Simulation summary

DFT (LDA) predicts that MgMn2O4 (I41/a) (remark: not the ground state; doubtful: the gap is so narrow that the bands may be crossed or inverted) has a calculated bandgap energy of 0.13 eV.
GLLB-SC predicts that ordered WS1.75Te0.25 (P3m1, no. 156) has a calculated bandgap energy of 0.45 eV.